Calculated properties

[r2SCAN+rVV10] Ba3Pt2Bi4 (C2/m): modulus of rigidity (G) = 18.4 GPa, tensile modulus = 48.7 GPa, ν = 0.32, theoretical density = 9.08 g/cc, B = 41.6 GPa, universal anisotropy index A^U = 1.8
[r²SCAN] ordered Mg0.5Zn0.5S (Pmn2_1): modulus of rigidity (G) = 26.4 GPa, tensile modulus = 70.0 GPa, ν = 0.33, theoretical density = 3.03 g/cc, B = 68.0 GPa, universal anisotropy index A^U = 0.10